Crystal  Symmetry  Case  Functional  Remark  Result
phenacite-type zinc germanate  -  -  r2SCAN  -  Γ-point frequency of the computational cell's topmost phonon branch 797.6 cm^-1
TiVGe  #139  -  HSE06  -  density of electronic states g(E) within roughly 0.2 eV on either side of the Fermi level 0.427 states/eV per atom
BaNiSb  P213  (001) surface, 13.6 Å film  HSE06  -  calculated Eg 0.00 eV
Ti₂TaGe₆  #21  -  r²SCAN+D3(BJ)  -  formation enthalpy -0.39 eV per atom
Cu₂ZnSiS₂Se₂  #5  -  PBEsol  -  K0 82 GPa
RuRh₂Pt  #139  (100) slab, 5.7-Å-thick slab  optB86b-vdW  -  calculated Eg 0.00 eV
Ba₃La₄O₉  #146  -  r2SCAN  -  a-axis length 6.364 Å; lattice parameter c 27.07 Å
Mg₃Ni₂In₂  #166  (112̄0) slab, 11.2-Å-thick slab  BEEF-vdW  doubtful: it includes the strain energy of another functional's geometry  surface energy 0.91 J/m²
Ca₃Ag₂Al₉  #12  substitutional germanium on the aluminum site (8-fold site), 1 out of 18  HSE06  -  ΔE_sub 0.31 eV
Y₂Sc₃InN₆  #5  neutral scandium monovacancy (site 3 of 3), relative to the pure elements, supercell of 36 atoms  r²SCAN+D3(BJ)-ATM  -  formation enthalpy 9.93 eV
Nb₃SeS  #63  -  r²SCAN+D3(BJ)  -  mean atomic volume 18.5 Å³ per atom
Ti₂MoSb  #123  substitutional silver on the titanium site, 1 out of 16  OFR2  -  density of electronic states g(E) within roughly 0.4 eV on either side of the Fermi level 0.687 states/eV per atom
Ti₅Se₈  #12  substitutional sulfur on the selenium site (site 3 of 3), 1 out of 16  PBEsol  -  ΔE_sub -0.46 eV
Mg2SeTe  P4/mmm  (110) surface, 11.4 Å film  LDA  doubtful: it includes the strain energy of another functional's geometry  surface energy 0.33 J/m²
Sn3GeS3Se5  P3m1  Nb substituting for Sn (site 2 of 3), 1 in 12  r²SCAN+rVV10  -  a-axis length 3.711 Å; lattice parameter c 24.37 Å; average bond length at the dopant site (6 nearest neighbors) 2.560 Å; volumetric strain based on volume per atom -0.068 %
kesterite CZTSe  #82  substitutional iridium on the tin site, doped with 12.5% iridium  PBE0-1/3  doubtful: the k-mesh, or the interpolation on it, may be too coarse  total spin moment ms of the cell 1 μ_B; largest atomic spin magnetic moment 0.028 μ_B